Computed values

Task: estimate the r2SCAN + T-matrix and Boltzmann transport result for a calcium-on-silicon substitution in 4H-SiC (1×10²⁰ cm⁻³ defects of charge -2 on quasi-cubic Si sites of the 4H lattice, at 300 K within the RTA, ignoring scattering by free carriers) (remark: this method missed its lab check on dopants that give free carriers; the defect's scattering is probably a little low).
Answer: phonon frequency (below which 50% of the heat is carried) 2.6 THz and phonon mean free path (below which 50% of the heat is carried) 1500 nm